Computed values

Compound & Space group & Case & Functional & Result \\
\hline
Zn$_{2}$CdS$_{2}$Se & C222 & under biaxial strain of +1.5% in the (001) plane, other dimensions fixed & PET-MAD-S 1.6 (machine-learned potential) & min. optical phonon freq. at Γ (imag. as negative) 38.09 cm⁻¹ \\
SrCaSb & I4/mmm & at 6 GPa & vdW-DF-C09 & min. optical phonon freq. at Γ (imag. as negative) 65.88 cm⁻¹ \\
Ni5Au & P4/mmm & - & MACE-MPA-0 (machine-learned potential) & min. optical phonon freq. at Γ (imag. as negative) 70.71 cm⁻¹ \\
ThCdAg$_{2}$Te$_{4}$ & P2/m & - & DFT (PBEsol) & min. optical phonon freq. at Γ (imag. as negative) -28.75 cm⁻¹ \\
CaCo2Si2 & I4/mmm & - & PET-MAD-S 1.6 (machine-learned potential) & min. optical phonon freq. at Γ (imag. as negative) 212.8 cm⁻¹ \\
Sn2SiS2Se4 & P3m1 & - & rVV10 & min. optical phonon freq. at Γ (imag. as negative) 20.19 cm⁻¹ \\
ZrSi$_{2}$C$_{3}$ & P3m1 & - & r2SCAN meta-GGA & min. optical phonon freq. at Γ (imag. as negative) -52.09 cm⁻¹ \\
NiAs-type CuSn & P6$_{3}$/mmc & under biaxial strain of +2% in the (0001) plane & r2SCAN meta-GGA & min. optical phonon freq. at Γ (imag. as negative) 100.9 cm⁻¹ \\
Li₂MgSiTe₄ & I4̄2m, #121 & - & r2SCAN meta-GGA & min. optical phonon freq. at Γ (imag. as negative) 51.05 cm⁻¹; average high-frequency dielectric constant 5.612; direction-averaged n(0) 2.369 \\
AuZr$_{2}$Hf & P4/mmm & - & HSE06 hybrid DFT & min. optical phonon freq. at Γ (imag. as negative) 73.76 cm⁻¹ \\
Ga$_{2}$AlP$_{2}$Bi & Imm2 & - & MACE-MPA-0 (machine-learned potential) & min. optical phonon freq. at Γ (imag. as negative) 68.85 cm⁻¹ \\
SnCa$_{6}$Se$_{2}$S$_{6}$ & Fm$\bar{3}$m & - & HISS+SOC & min. optical phonon freq. at Γ (imag. as negative) 94.30 cm⁻¹ \\
RhInF$_{6}$ & R$\bar{3}$ & - & r2SCAN meta-GGA & min. optical phonon freq. at Γ (imag. as negative) 144.2 cm⁻¹; average high-frequency dielectric constant 2.880; direction-averaged n(0) 1.697 \\
BiTa$_{2}$Li$_{3}$O$_{9}$ & P$\bar{3}$m1 & - & MACE-MPA-0 (machine-learned potential) & min. optical phonon freq. at Γ (imag. as negative) -233.5 cm⁻¹ \\
Sb$_{4}$Se$_{3}$ & Pnma & - & rVV10 & min. optical phonon freq. at Γ (imag. as negative) 18.68 cm⁻¹ \\
AgY2AsTe2 & I-4m2 & - & PET-MAD-S 1.6 (machine-learned potential) & min. optical phonon freq. at Γ (imag. as negative) 23.35 cm⁻¹ \\
Sc$_{6}$AsPS$_{4}$ & C2/m & - & DFT (PBEsol) & min. optical phonon freq. at Γ (imag. as negative) 132.7 cm⁻¹ \\
CaSrTe$_{2}$ & P4/mmm & - & r2SCAN meta-GGA & min. optical phonon freq. at Γ (imag. as negative) 51.71 cm⁻¹; mean κ$_{lat}$ (T = 300 K) 6.832 W/(m K); basal-plane (⊥ c) lattice thermal conductivity at T = 300 K 6.944 W/(m K); c-axis lattice thermal conductivity at 300 K 6.607 W/(m K); lattice thermal conductivity (κ$_{xx}$ + κ$_{yy}$ + κ$_{zz}$)/3 at 300 K with one isotope per element 6.982 W/(m K) \\
TaNa$_{7}$O$_{6}$ & R3 & - & r2SCAN meta-GGA & min. optical phonon freq. at Γ (imag. as negative) 74.40 cm⁻¹; average high-frequency dielectric constant 3.040; direction-averaged n(0) 1.744; birefringence n$_{∥}$ − n$_{⊥}$ relative to the optic axis -0.023 \\
Lu$_{4}$Ba$_{3}$O$_{9}$ & R3 & - & r2SCAN meta-GGA & min. optical phonon freq. at Γ (imag. as negative) 34.27 cm⁻¹; average high-frequency dielectric constant 4.011; direction-averaged n(0) 2.003; birefringence n$_{∥}$ − n$_{⊥}$ relative to the optic axis 0.035 \\
Ba2SnNbO6 & Fm-3m & - & MACE-MPA-0 (machine-learned potential) & min. optical phonon freq. at Γ (imag. as negative) 46.83 cm⁻¹ \\
HgCd$_{2}$Te$_{3}$ & Cmc2$_{1}$ & - & DFT (PBEsol) & min. optical phonon freq. at Γ (imag. as negative) 22.37 cm⁻¹; mean κ$_{lat}$ (T = 300 K) 1.620 W/(m K); lattice thermal conductivity (κ$_{xx}$ + κ$_{yy}$ + κ$_{zz}$)/3 at 300 K with one isotope per element 1.626 W/(m K) \\
PtRb$_{2}$F$_{4}$Cl$_{2}$ & I4/mmm & cell parameters taken from Cs$_{2}$PtF$_{4}$Cl$_{2}$ & DFT (PBEsol) & min. optical phonon freq. at Γ (imag. as negative) -67.65 cm⁻¹; average high-frequency dielectric constant 2.569; direction-averaged n(0) 1.603; birefringence n$_{∥}$ − n$_{⊥}$ relative to the optic axis 0.160 \\
RbAlSi & P-6m2 & on the lattice of CsAlSi & optB88-vdW & min. optical phonon freq. at Γ (imag. as negative) 66.28 cm⁻¹ \\